When Cs$_2$Am(AsO$_4$)$_2$ (space group I4$_1$/amd) is calculated with r2SCAN, the Cs 5p orbital occupancy per atom is 5.9, the centre of gravity of the occupied Cs 5p states with respect to the top of the valence band is -6.49 eV, the Am 6d orbital occupancy per atom is 1.3, the centre of gravity of the occupied Am 6d states with respect to the top of the valence band is -3.16 eV, the Am 5f orbital occupancy per atom is 5.8 and the centre of gravity of the occupied Am 5f states with respect to the top of the valence band is -1.27 eV.

We ran r2SCAN on Pd$_8$Al (space group I4/mmm) and found that its Pd 4d orbital occupancy per atom is 9.3, its palladium 4d band centre (filled states only, Fermi level at zero) is -2.64 eV, its Al 3p orbital occupancy per atom is 1.9 and its aluminum 3p band centre (filled states only, Fermi level at zero) is -3.92 eV.

We ran r2SCAN on Nb$_3$Cu$_4$Si$_4$ (space group Immm) and found that its Nb 4d orbital occupancy per atom is 4.6, its niobium 4d band centre (filled states only, Fermi level at zero) is -2.69 eV, its Cu 3d orbital occupancy per atom is 9.7, its copper 3d band centre (filled states only, Fermi level at zero) is -4.39 eV, its Si 3p orbital occupancy per atom is 3.1 and its silicon 3p band centre (filled states only, Fermi level at zero) is -4.35 eV.

We ran r2SCAN on Sc$_8$GaSn$_2$ (space group C2/m) and found that its Sn 5s orbital occupancy per atom is 1.4, its tin 5s band centre (filled states only, Fermi level at zero) is -8.00 eV, its Sn 5p orbital occupancy per atom is 3.4 and its tin 5p band centre (filled states only, Fermi level at zero) is -2.68 eV.

We ran r2SCAN on Bi$_2$InTaO$_7$ (space group Imma) and found that its In 5p orbital occupancy per atom is 0.7, its centre of gravity of the occupied In 5p states with respect to the top of the valence band is -3.36 eV, its Ta 5d orbital occupancy per atom is 2.3, its centre of gravity of the occupied Ta 5d states with respect to the top of the valence band is -4.13 eV, its O 2p orbital occupancy per atom is 5.0 and its centre of gravity of the occupied O 2p states with respect to the top of the valence band is -2.56 eV.

We ran r2SCAN on Sc$_2$CrGa$_3$ (space group P6$_3$/mmc) and found that its Sc 3d orbital occupancy per atom is 1.8, its scandium 3d band centre (filled states only, Fermi level at zero) is -1.68 eV, its Cr 3d orbital occupancy per atom is 5.0, its chromium 3d band centre (filled states only, Fermi level at zero) is -2.08 eV, its Ga 4s orbital occupancy per atom is 1.1 and its gallium 4s band centre (filled states only, Fermi level at zero) is -6.88 eV.

We ran r2SCAN on Ti2NiPtGe2 (space group Pm) and found that its Ti 3d orbital occupancy per atom is 2.8, its centre of gravity of the occupied Ti 3d states with respect to the top of the valence band is -1.95 eV, its Ni 3d orbital occupancy per atom is 8.8, its centre of gravity of the occupied Ni 3d states with respect to the top of the valence band is -2.54 eV, its Pt 5d orbital occupancy per atom is 8.8 and its centre of gravity of the occupied Pt 5d states with respect to the top of the valence band is -4.33 eV.

When SmCuCd (space group P$\bar{6}$2m) is calculated with r2SCAN, the Sm 5d orbital occupancy per atom is 2.5, the samarium 5d band centre (filled states only, Fermi level at zero) is -1.86 eV, the Cu 3d orbital occupancy per atom is 9.7, the copper 3d band centre (filled states only, Fermi level at zero) is -3.14 eV, the Cd 4d orbital occupancy per atom is 9.9 and the cadmium 4d band centre (filled states only, Fermi level at zero) is -8.96 eV.

When SmMn$_6$Sn$_6$ (space group P6/mmm) is calculated with r2SCAN, the Sm 5d orbital occupancy per atom is 2.5, the samarium 5d band centre (filled states only, Fermi level at zero) is -2.45 eV, the Mn 3d orbital occupancy per atom is 5.6, the manganese 3d band centre (filled states only, Fermi level at zero) is -3.04 eV, the Sn 5s orbital occupancy per atom is 1.5 and the tin 5s band centre (filled states only, Fermi level at zero) is -7.68 eV.

We ran r2SCAN on Er$_2$Re$_3$Si$_5$ (space group P4/mnc) and found that its Er 5d orbital occupancy per atom is 2.3, its erbium 5d band centre (filled states only, Fermi level at zero) is -3.15 eV, its Re 5d orbital occupancy per atom is 6.3, its rhenium 5d band centre (filled states only, Fermi level at zero) is -2.89 eV, its Si 3p orbital occupancy per atom is 2.8 and its silicon 3p band centre (filled states only, Fermi level at zero) is -4.20 eV.

When β-Ta$_3$Ge is calculated with r2SCAN, the Ta 5d orbital occupancy per atom is 4.0, the tantalum 5d band centre (filled states only, Fermi level at zero) is -2.20 eV, the Ge 4s orbital occupancy per atom is 1.2, the germanium 4s band centre (filled states only, Fermi level at zero) is -10.01 eV, the Ge 4p orbital occupancy per atom is 3.0 and the germanium 4p band centre (filled states only, Fermi level at zero) is -4.02 eV.

When Hf$_9$In$_2$Ga (space group P4/mmm) is calculated with r2SCAN, the Hf 5d orbital occupancy per atom is 3.1, the hafnium 5d band centre (filled states only, Fermi level at zero) is -1.66 eV, the In 5s orbital occupancy per atom is 1.0, the indium 5s band centre (filled states only, Fermi level at zero) is -6.60 eV, the In 5p orbital occupancy per atom is 2.5 and the indium 5p band centre (filled states only, Fermi level at zero) is -2.78 eV.

We ran r2SCAN+rVV10 on BaCu (space group R$\bar{3}$m) and found that its Ba 5p orbital occupancy per atom is 6.0, its barium 5p band centre (filled states only, Fermi level at zero) is -14.26 eV, its Cu 3d orbital occupancy per atom is 9.9 and its copper 3d band centre (filled states only, Fermi level at zero) is -3.01 eV.

We ran r2SCAN+rVV10 on Cs$_2$Cu$_2$NbTe$_4$ (space group C222) and found that its Cs 5p orbital occupancy per atom is 6.0, its cesium 5p band centre (filled states only, Fermi level at zero) is -10.15 eV, its Cu 3d orbital occupancy per atom is 9.7, its copper 3d band centre (filled states only, Fermi level at zero) is -3.46 eV, its Nb 4d orbital occupancy per atom is 4.3 and its niobium 4d band centre (filled states only, Fermi level at zero) is -3.24 eV.

When C$_{30}$H$_{24}$CoN$_4$O$_8$ (space group P$\bar{1}$) is calculated with r2SCAN+rVV10, the C 2p orbital occupancy per atom is 2.5, the centre of gravity of the occupied C 2p states with respect to the top of the valence band is -5.81 eV, the O 2p orbital occupancy per atom is 4.8 and the centre of gravity of the occupied O 2p states with respect to the top of the valence band is -4.60 eV.

We ran r2SCAN on Ba$_5$SiO$_4$Cl$_6$ (space group C2/c) and found that its Ba 5p orbital occupancy per atom is 5.9, its centre of gravity of the occupied Ba 5p states with respect to the top of the valence band is -10.67 eV, its Si 3p orbital occupancy per atom is 0.9, its centre of gravity of the occupied Si 3p states with respect to the top of the valence band is -2.98 eV, its O 2p orbital occupancy per atom is 5.3 and its centre of gravity of the occupied O 2p states with respect to the top of the valence band is -1.43 eV.

We ran r2SCAN+rVV10 on Rb$_4$OBrCl (space group Cmcm) and found that its Rb 4p orbital occupancy per atom is 6.0, its centre of gravity of the occupied Rb 4p states with respect to the top of the valence band is -11.95 eV, its O 2p orbital occupancy per atom is 5.4, its centre of gravity of the occupied O 2p states with respect to the top of the valence band is -0.66 eV, its Br 4p orbital occupancy per atom is 5.7 and its centre of gravity of the occupied Br 4p states with respect to the top of the valence band is -4.26 eV.

When Ti2(PO4)2(SO4) (space group Cc) is calculated with r2SCAN, the Ti 3d orbital occupancy per atom is 1.9, the centre of gravity of the occupied Ti 3d states with respect to the top of the valence band is -4.03 eV, the P 3p orbital occupancy per atom is 1.0, the centre of gravity of the occupied P 3p states with respect to the top of the valence band is -5.15 eV, the S 3p orbital occupancy per atom is 1.2 and the centre of gravity of the occupied S 3p states with respect to the top of the valence band is -6.71 eV.

When AcIrF$_7$ (space group P2$_1$) is calculated with r2SCAN, the F 2p orbital occupancy per atom is 5.5 and the centre of gravity of the occupied F 2p states with respect to the top of the valence band is -4.32 eV.

When CaFeV(P$_2$O$_7$)$_2$ (space group P1) is calculated with r2SCAN+U, the Fe 3d orbital occupancy per atom is 6.2, the centre of gravity of the occupied Fe 3d states with respect to the top of the valence band is -3.17 eV, the V 3d orbital occupancy per atom is 2.9, the centre of gravity of the occupied V 3d states with respect to the top of the valence band is -4.56 eV, the P 3p orbital occupancy per atom is 1.1 and the centre of gravity of the occupied P 3p states with respect to the top of the valence band is -7.04 eV.

When Y$_2$Pd$_5$Pt$_5$ (space group Pmmm) is calculated with r2SCAN, the Y 4d orbital occupancy per atom is 1.7, the yttrium 4d band centre (filled states only, Fermi level at zero) is -3.01 eV, the Pd 4d orbital occupancy per atom is 9.3, the palladium 4d band centre (filled states only, Fermi level at zero) is -2.99 eV, the Pt 5d orbital occupancy per atom is 9.0 and the platinum 5d band centre (filled states only, Fermi level at zero) is -3.36 eV.

When PbMn3(PO4)3 (space group Imma) is calculated with r2SCAN+U, the Pb 6s orbital occupancy per atom is 2.0, the centre of gravity of the occupied Pb 6s states with respect to the top of the valence band is -6.22 eV, the Pb 6p orbital occupancy per atom is 0.8, the centre of gravity of the occupied Pb 6p states with respect to the top of the valence band is -4.44 eV, the Mn 3d orbital occupancy per atom is 5.1 and the centre of gravity of the occupied Mn 3d states with respect to the top of the valence band is -2.83 eV.

When Ba3Hf2VO9 (space group C2/m) is calculated with r2SCAN+U, the Ba 5p orbital occupancy per atom is 5.9, the centre of gravity of the occupied Ba 5p states with respect to the top of the valence band is -11.48 eV, the Hf 5d orbital occupancy per atom is 1.8, the centre of gravity of the occupied Hf 5d states with respect to the top of the valence band is -3.98 eV, the V 3d orbital occupancy per atom is 2.9 and the centre of gravity of the occupied V 3d states with respect to the top of the valence band is -3.33 eV.

When Ag(BF$_4$)$_3$ (space group R3c) is calculated with r2SCAN, the Ag 4d orbital occupancy per atom is 9.0, the centre of gravity of the occupied Ag 4d states with respect to the top of the valence band is -3.14 eV, the B 2p orbital occupancy per atom is 0.8, the centre of gravity of the occupied B 2p states with respect to the top of the valence band is -4.28 eV, the F 2p orbital occupancy per atom is 5.5 and the centre of gravity of the occupied F 2p states with respect to the top of the valence band is -2.29 eV.